r2SCAN+rVV10//rev-vdW-DF2 gives Rh(CH$_3$NC(CH$_3$)NCH$_2$)(CO)$_2$(ads) → Rh(CO)$_2$(ads) + CH$_3$NC(CH$_3$)NCH$_2$(ads) on Rh(111) (remark: the same calculation in rev-vdW-DF2 missed its lab check; a bond is so stretched that an adsorbate may be little more than its pieces; a ligand is bound by another atom than usual; the slab's lower magnetic state isn't used) an E$_a$ from the adsorbed reactant of 0.52 eV. r2SCAN+rVV10//rev-vdW-DF2 predicts that the reaction TaCpN* → TaN* + (Cp)* on N-terminated ε-TaN(10-11) (remark: the same calculation in rev-vdW-DF2 missed its lab check) has an E$_a$ from the adsorbed reactant of 2.51 eV.